DFT results

Crystal, Case, Method, Remark, Result
beta-trisilicon tetranitride, "interstitial Au, charge 0, spin 1/2, about C3h symmetry, nucleus: Si with 4 N at 1.73 Å, 6.06 Å from the atom with the most spin, mean of 6 alike", PBEsol on HSE06 geometries, -, spin density integrated over the atom's Voronoi cell 0.000 electrons
ZnEt2 adsorbed on bare In0.5Ga0.5As(110), "molecular adsorption, coverage 0.51 nm⁻²", RPBE-D3//r2SCAN+rVV10, the same calculation in r2SCAN+rVV10 missed its lab check; the alloy is an ordered stand-in, "adsorption energy, defined as E(adsorbate/surface) − E(surface) − E(free adsorbate) -0.83 eV"
amorphous SiO2 with 4.1 OH per nm², "tetrakis(dimethylamido)titanium adsorbed on a full inhibitor layer of acetic acid (bound by AcOH + OH* → C2H3O2* + H2O; 3.4 per nm²), less one molecule per cell,, 1.45 nm² cell", r2SCAN+rVV10, not checked against measurements; one patch of a glass that a learned potential made; the slab has a lower form, "adsorption energy of the intact molecule, negative when bound -0.81 eV"
CH₃CH₂CH₂CH₂* → CH₃CH₂CHCH₂* + H* on Ru(101̄1), -, harmonic transition-state theory on r2SCAN+rVV10//rev-vdW-DF2, the same calculation in rev-vdW-DF2 missed its lab check on barriers, "200 °C forward rate constant, log10(k/s⁻¹) 11.8; 300 °C forward rate constant, log10(k/s⁻¹) 12.0; 400 °C forward rate constant, log10(k/s⁻¹) 12.2; log10 of the backward rate constant in site⁻¹ s⁻¹ at 300 °C and unit coverages 6.5"